tetragonal Au3Ag (I4/mmm) | HSE06 | density of states within about 0.2 eV of the Fermi energy: 0.239 states/eV per atom | Fermi velocity averaged over the Fermi surface: 14.66 10⁵ m/s
trigonal TlGeSbBr6 (P312), point defect Li_i (q = 0), 27-atom host supercell, chemical potentials taken from the elemental phases | PBEsol+D3 (remark: doubtful: it includes the strain energy of another functional's geometry) | formation energy: -1.06 eV
tetragonal VO (P4/nmm), (001) slab, thickness t = 8.9 Å | PBEsol | average nearest-neighbor distance: 2.033 angstrom | slab thickness between the outermost nuclei: 7.329 angstrom | separation of the closest pair of atoms: 2.007 angstrom
CaAu2Al (P63/mmc), Ni substituting for Au, 6.25% Ni | r2SCAN | unit-cell parameter a: 4.433 angstrom | length of lattice vector c: 9.741 angstrom | average distance from the impurity site to the 11 nearest atoms: 2.905 angstrom | atomic volume change ΔΩ/Ω_0: -0.847 %